formula; symmetry; case; theory; nearest-neighbour As–Se distance, charge state +2 [Å]; nearest-neighbour As–Se distance, charge state 0 [Å]; nearest-neighbour As–Se distance, charge state -1 [Å]
2H-WSe2; P63/mmc; interstitial As; DD-RSH-CAM; 2.58; 2.17; 2.18